Simulation summary

B2 YZn (Pm-3m); anisotropic Eliashberg theory in PBEsol; anisotropic Eliashberg T_c: 4.4 K; vs expt.: superconducting temperature 0.33 K
scandium ruthenium germanide (ScRuGe) (P-62m); anisotropic Eliashberg theory in PBEsol; anisotropic Eliashberg T_c: 0.2 K
YAg (Pm-3m); anisotropic Eliashberg theory in PBEsol; anisotropic Eliashberg T_c: 0.0 K; vs expt.: superconducting temperature 0.33 K (B2 (CsCl type))
SbS2 (R-3m); anisotropic Eliashberg theory in PBEsol; anisotropic Eliashberg T_c: 14.4 K
Zr6RuPb2 intermetallic (P-62m); anisotropic Eliashberg theory in PBEsol; anisotropic Eliashberg T_c: 6.5 K
Ru2ZrGa intermetallic (Fm-3m); anisotropic Eliashberg theory in PBEsol; anisotropic Eliashberg T_c: 0.8 K
V6TcSi (Pm-3); anisotropic Eliashberg theory in PBEsol; anisotropic Eliashberg T_c: 1.3 K
scandium zirconium nitride (ScZrN2) (R-3m); anisotropic Eliashberg theory in PBEsol; anisotropic Eliashberg T_c: 2.1 K
lithium silver silicide (Li2AgSi) (F-43m); anisotropic Eliashberg theory in PBEsol; anisotropic Eliashberg T_c: 0.0 K
L12 MgAg3 (Pm-3m); anisotropic Eliashberg theory in PBEsol; anisotropic Eliashberg T_c: 0.0 K
Nb2Se (P4/nmm); anisotropic Eliashberg theory in PBEsol; anisotropic Eliashberg T_c: 4.0 K
Y2NbRu3 intermetallic (P4/mmm); anisotropic Eliashberg theory in PBEsol; anisotropic Eliashberg T_c: 0.0 K